crystal	method	work of separation [J/m²]	shortest distance across [Å]
tin disulfide (0001) on indium nitride (0001)A	r2SCAN+rVV10	1.06	1.57